When Zn6S5Se (100) (C2, monoclinic) (film 17.2 angstroms in thickness) is calculated with HSE12, the calculated smallest direct gap is 3.572 eV.

When bulk LiGaO2 (Pna21) is measured, the band gap is 5.2 eV. We ran HISS on the (110) surface of LiGaO2 (I-42d) (7.9 Å film) and found that its calculated smallest direct gap is 5.275 eV.

When ordered Ga0.2Al0.8As0.4Sb0.6 (100) (I-4m2, tetragonal) (film 8.4 angstroms in thickness) is calculated with HISS, the calculated smallest direct gap is 1.743 eV.

When a (110) film of In2PSb (about 9 Å thick, with As for the outermost P) is calculated with HSE, the calculated smallest direct gap is 1.604 eV.